cyclo[C(CHCH₃)CHCH(O)CHCH] surface species on ruthenium (10-11); RPBE//rev-vdW-DF2 (remark: the same calculation in rev-vdW-DF2 missed its lab check); ΔEf (vs. CH₄(g), H₂O(g), H₂(g)): 8.08 eV